First-principles data

compound	space group	theory	result
tetragonal YOF	P4/nmm, #129	DFT (r2SCAN)	band gap's slope at 300 K (by thermal expansion) -0.18 meV/K; band gap's zero point shift (by thermal expansion) -35 meV; band gap's shift at 300 K (by thermal expansion) -71 meV
Cu2 S4 Si1 Zn1	Pc, #7	DFT (r2SCAN)	band gap's slope at 300 K (by vibrations at a fixed lattice) -0.32 meV/K; band gap's zero point shift (by vibrations at a fixed lattice) -101 meV; band gap's shift at 300 K (by vibrations at a fixed lattice) -156 meV